OH-terminated amorphous TiO<sub>2</sub> (4.1 OH nm⁻²), inhibitor layer of trimethoxy(propyl)silane (bound by Si(nPr)(OMe)3 + H* → SiC5H13O2* + CH4O), 1.46 nm² supercell | ωB97M-V//r2SCAN+rVV10 (remark: r2SCAN+rVV10 missed its lab check on layers' densities and losses; one patch of a glass that a learned potential made; sensitive to the site) | areal density at saturation (limit: no sites left, or further molecules bound more than 0.9 eV less strongly than the first): 2.0 molecules per nm²
OH-terminated amorphous HfO<sub>2</sub> (6.7 OH nm⁻²), inhibitor layer of FC6H4NH2 (bound by FC6H4NH2 + OH* → C6H5NF* + H2O), 1.19 nm² supercell | r2SCAN+rVV10 (remark: this method missed its lab check on layers' densities and losses; one patch of a glass that a learned potential made) | areal density at saturation (limit: no sites left, or further molecules bound more than 0.5 eV less strongly than the first): 3.3 molecules per nm²
Si<sub>0.5</sub>Ge<sub>0.5</sub>(100) with Si-OH and Ge-H on every dimer, zigzagging between the two sides of the row, inhibitor layer of aniline (bound by aniline → C6H6N* + H*, opening a bond of the surface), 1.22 nm² supercell | optB88-vdW//r2SCAN+rVV10 (remark: r2SCAN+rVV10 missed its lab check on layers' densities and losses; this layer may not form) | areal density at saturation (limit: no sites left, or further molecules bound more than 0.6 eV less strongly than the first): 3.3 molecules per nm²
native cobalt oxide, modelled as wurtzite CoO(0001) with 5.7 bridging OH/nm², inhibitor layer of bis(dimethylamino)dimethylsilane (bound by SiMe2(NMe2)2 + H* → SiC4H12N* + C2H7N), 1.40 nm² supercell | optB88-vdW//r2SCAN+rVV10 (remark: r2SCAN+rVV10 missed its lab check on layers' densities and losses; this form may be reached only by further steps; this method nearly closes the oxide's gap) | areal density at saturation (limit: no sites left, or further molecules bound more than 0.5 eV less strongly than the first): 2.8 molecules per nm²
bare TiN(100), inhibitor layer of trichloro(propyl)silane (bound by Si(nPr)Cl3 → SiC3H7Cl2* + Cl*), 1.78 nm² cell | rev-vdW-DF2//r2SCAN+rVV10 (remark: r2SCAN+rVV10 missed its lab check on layers' densities and losses; its electronic state is in doubt) | areal density at saturation (limit: no sites left, or further molecules bound more than 0.7 eV less strongly than the first): 1.7 molecules per nm²
Mo (110), bare, inhibitor layer of (dimethylamino)dimethyl(3,3,3-trifluoropropyl)silane (bound by SiMe2(C2H4CF3)(NMe2) → SiC7H15NF3* + ½ H2), 1.54 nm² supercell | rev-vdW-DF2//r2SCAN+rVV10 (remark: r2SCAN+rVV10 missed its lab check on layers' densities and losses) | areal density at saturation (limit: no sites left, or further molecules bound more than 1.1 eV less strongly than the first): 2.0 molecules per nm²
bare cubic TaN(100), distorted, inhibitor layer of acetic acid (bound by AcOH → C2H3O2* + ½ H2), 1.54 nm² cell | r2SCAN+rVV10 (remark: this method missed its lab check on layers' densities and losses; its electronic state is in doubt; r2SCAN+rVV10's magnetism here may be an artefact) | areal density at saturation (limit: no sites left, or further molecules bound more than 1.3 eV less strongly than the first): 5.2 molecules per nm²
bare W<sub>2</sub>N(001) with the tetragonal β-Mo<sub>2</sub>N structure, inhibitor layer of (dimethylamino)trimethylsilane (bound by SiMe3(NMe2) → SiC5H14N* + ½ H2), 1.46 nm² supercell | optB88-vdW//r2SCAN+rVV10 (remark: r2SCAN+rVV10 missed its lab check on layers' densities and losses; its electronic state is in doubt; the slab has a lower form) | areal density at saturation (limit: no sites left, or further molecules bound more than 1.3 eV less strongly than the first): 2.7 molecules per nm²
bare W-terminated (0001) surface of WC, inhibitor layer of (dimethylamino)trimethylsilane (bound by SiMe3(NMe2) → SiC4H12N* + CH3*), 0.88 nm² supercell | rev-vdW-DF2//r2SCAN+rVV10 (remark: r2SCAN+rVV10 missed its lab check on layers' densities and losses; another form of the layer is likelier; sensitive to the site; this form may be reached only by further steps) | areal density at saturation (limit: no sites left, or further molecules bound more than 1.0 eV less strongly than the first): 1.1 molecules per nm²
W (110), bare, inhibitor layer of 1,2-ethanedithiol (bound by ethanedithiol → C2H5S2* + ½ H2), 1.48 nm² supercell | r2SCAN+rVV10 (remark: this method missed its lab check on layers' densities and losses; a denser layer of further products may form) | areal density at saturation (limit: no sites left, or further molecules bound more than 2.0 eV less strongly than the first): 3.4 molecules per nm²
Ta (110), bare, inhibitor layer of aniline (bound by aniline → C6H6N* + ½ H2), 1.23 nm² supercell | RPBE//r2SCAN+rVV10 (remark: r2SCAN+rVV10 missed its lab check on layers' densities and losses) | areal density at saturation (limit: no sites left, or further molecules bound more than 2.0 eV less strongly than the first): 2.4 molecules per nm²
model Ru native oxide: disordered RuO<sub>2</sub> overlayer on Ru(0001), 3.8 OH per nm², inhibitor layer of butylphosphonic acid (bound by BuPO3H2 + OH* → PC4H10O3* + H2O), 1.57 nm² supercell | optB88-vdW//r2SCAN+rVV10 (remark: r2SCAN+rVV10 missed its lab check on layers' densities and losses; its electronic state is in doubt; one patch of a glass that a learned potential made; sensitive to the site) | areal density at saturation (limit: no sites left, or further molecules bound more than 1.5 eV less strongly than the first): 3.8 molecules per nm²
amorphous MoO3 with 4.1 OH per nm² (a model of molybdenum's native oxide), inhibitor layer of bis(dimethylamino)dimethylsilane (bound by SiMe2(NMe2)2 + H* → SiC4H12N* + C2H7N), 1.46 nm² cell | rev-vdW-DF2//r2SCAN+rVV10 (remark: r2SCAN+rVV10 missed its lab check on layers' densities and losses; one patch of a glass that a learned potential made; this layer may not form) | areal density at saturation (limit: no sites left, or further molecules bound more than 0.7 eV less strongly than the first): 2.0 molecules per nm²